DFT results

* elementary step c-[SiSiSi]* → SiSiSi* on Ru(0001): optB88-vdW//rev-vdW-DF2 (remark: not checked against measurements; an adsorbate's atoms are at most weakly bonded to each other) ΔE_rxn (species adsorbed separately) 0.16 eV
* bare Mo(110), reaction SiMe3Cl → C3H8ClSi* + H* (by C-H scission; SiMe3Cl = chlorotrimethylsilane), 1.12 nm² cell: rev-vdW-DF2//r2SCAN+rVV10 (remark: not checked against measurements) reaction energy from the separated reactants to the adsorbed products, with the surface annealed -1.51 eV